{"formula": "C2 N2 Ta1 Ti3", "sg": "R3̄m, #166", "case": "Nb_Ta, substituted fraction x = 1/4", "xc": "HSE06", "ΔE_sub [eV]": 0.16}